{"formula": "K2WO4", "sg": "Fd-3m", "experimental value": "K2WO4 (C2/m): formation enthalpy = -1510.3 kJ/mol", "xc": "GGA-PBEsol", "remark": "doubtful: it includes the strain energy of another functional's geometry", "formation energy [eV/atom]": -2.18}
{"formula": "AlGa₂N₃", "sg": "P3m1", "case": "+0.75% (0001) biaxial strain", "xc": "SevenNet-l3i5+D3(BJ) (machine-learned potential)", "volume [Å³/atom]": 11.2}